compound, symmetry, system, theory, remark, result
diamond cubic Si, Fd-3m, "Au on Si's site next to interstitial C, charge 0, spin 3/2, about Cs symmetry, nucleus: Si with 3 Si at 2.34 to 2.35 Å and 1 Au at 2.49 Å, 5.06 Å from the atom with the most spin, mean of 2 alike", HSE, a state with opposed spins is lower; the ground state is unsure, net spin on the atom (in its Voronoi cell) 0.275 electrons; net s spin on the atom (in its PAW sphere) 0.017 electrons; net p spin on the atom (in its PAW sphere) 0.101 electrons; net d spin on the atom (in its PAW sphere) 0.003 electrons
"rocksalt-phase Al₀.₈₃Sc₀.₁₇N, O on 6.25% of anion sites, compensating cation vacancies on 2.08% of cation sites", -, "unstressed, disorder represented by a single Al₃₉Sc₈N₄₅O₃ quasirandom cell", r2SCAN+rVV10, -, volume per cation site 17.53 Å³
process CHFI₂(g) + e⁻ → CHI₂(g) + F⁺(g) + 2e⁻, -, -, ωB97M-V//ωB97X-D3(BJ), -, thermochemical threshold energy at 0 K 21.90 eV
"adsorbed H₂ on NiAl(110) (mixed Al/Ni termination, O precoverage 8.5 nm⁻²)", -, slab area 0.94 × 10⁻¹⁴ cm² per cell, rev-vdW-DF2, this method missed its lab check on clean surfaces, adsorption energy (negative if bound) -0.08 eV; change in adsorption energy from the clean surface (positive if weaker) -0.04 eV